{"compound": "amorphous In-Ga oxide (In:Ga = 2:1)", "system": "In atom (with a share of the trapped electrons; neighbours O at 2.09, 2.15, 2.21 and 2.22 Å; nearest metal Ga at 2.62 Å; 3.38 Å from the defect) at an O vacancy holding one H (charge -1; as H on metal; the missing O was bonded to 2 In and 1 Ga; nearest metals In at 1.9 Å, In at 2.0 Å, Ga at 2.8 Å, In at 3.4 Å and In at 3.4 Å)", "method": "r²SCAN", "remark": "such values missed their lab check, which had only other elements; a learned potential made the glass; it may ionize in a larger cell; metals trap two of the electrons, and in HSE06 such forms are almost never as stable as charge +1; includes a lasting rearrangement of the glass; the sign means little, as η is near 1", "¹¹⁵In NMR quadrupolar coupling parameter C_Q [MHz]": 218, "η (EFG)": 0.93}